First-principles data

orthorhombic BaCu₂Se₂, neutral point defect Vac_Cu, in the copper-rich limit / DFT (r2SCAN) / energy of formation -0.30 eV
Ba3LaO4 [R-3m], neutral O vacancy, O-rich / DFT (r2SCAN) / energy of formation 6.55 eV